Computed values

Within rev-vdW-DF2, ZnEt2 adsorbed on bare θ-TaN(0001), ending in Ta (non-dissociative adsorption, θ = 1.12 nm⁻²) (remark: the surface is metastable, as it has a lower form; at best metastable, as a reacted form is lower in r2SCAN+rVV10) is found to have a minimum Zn-Ta distance between adsorbate Zn and surface Ta of 2.72 angstrom.